First-principles data

Within PET-OMAD-S (machine-learned potential), WGeSi₂O₈ [Pm] (remark: without LO-TO splitting) is found to have a highest optical phonon frequency at Γ of 884 cm-1. Within MACE-MPA-0 (machine-learned potential), Sr2HfZrO6 [Pmm2] (remark: without LO-TO splitting) is found to have a highest optical phonon frequency at Γ of 780 cm-1.